Simulation summary

PBEsol run on Ru-decorated Σ13 [001](320) symmetrical tilt boundary in fcc copper, taking the place of copper atoms, 4.34 solute atoms per square nanometre (remark: the functionals differ on the solute's moment) finished: ruthenium solute magnetic moment = 0.00 Bohr magnetons